Calculated properties

| formula | system | functional | remark | log10 of the uptake rate on Mo(110) over that on nitrided HfO2 (250 °C) | log10 of the uptake rate on Mo(110) over that on nitrided HfO2 (400 °C) | log10 of the uptake rate on Mo(110) over that on nitrided HfO2 (550 °C) |
|---|---|---|---|---|---|---|
| bare Mo(110) versus aminated monoclinic HfO2(001), with 3.8 bridging NH2 and 3.8 bridging OH per nm² | initial uptake of MoOCl4 with no inhibitor, gas-phase precursor at a pressure of 10 Pa | transition-state theory on r2SCAN+rVV10 (no better than guessing on published processes) | this method missed its lab check on sticking probabilities; first steps on ideal surfaces, not a film's selectivity; the slab has a lower form; this approach missed its lab check on selectivity; uptake on Mo(110) may be too high; uptake on nitrided HfO2 is rough | 0.0 | 0.1 | 0.3 |